* bare W(110) surface, surface W atom (bonded to H and 10 W, and to C of the adsorbate; level with the adsorbate-free surface's top heavy atom; one of 3 alike) beside reacted GaMe3 (split into CH3Ga (on W) and 2 × CH3 (on W)), coverage 0.88 per nm²: r²SCAN+rVV10 (remark: other products may be lower) bond length W-H 2.22 Å, shortest bond length W-W 2.70 Å, longest bond length W-W 3.16 Å, bond length W-C (to the adsorbate) 2.43 Å